With MACE-MPA-0 (machine-learned potential), we obtain for LaYLu$_{2}$O$_{6}$ [No. 164] an E$_{f}$ of -3.7 eV atom⁻¹.
Calculations on TiC3O8 [C2] with r²SCAN yield an E$_{f}$ of -1.5 eV atom⁻¹.
Calculations on Hf$_{2}$Nb$_{2}$N$_{3}$ [No. 160] with GGA-PBEsol yield an E$_{f}$ of -1.3 eV atom⁻¹.
With optB88-vdW, we obtain for fluorite-type PtGa2 [Fm-3m] an E$_{f}$ of -0.6 eV atom⁻¹.
Calculations on MgNb$_{2}$O$_{5}$ [No. 63] with GGA-PBEsol yield an E$_{f}$ of -2.6 eV atom⁻¹.
With GGA-PBE, we obtain for Pb$_{2}$SnNb$_{3}$O$_{9}$ [No. 164] (remark: doubtful: it includes the strain energy of another functional's geometry) an E$_{f}$ of -2.1 eV atom⁻¹.
Calculations on WSiC$_{2}$ [No. 160] with RPBE yield an E$_{f}$ of 0.3 eV atom⁻¹.
Calculations on TiRhAl$_{2}$ [No. 166] with GGA-PBE yield an E$_{f}$ of -0.4 eV atom⁻¹.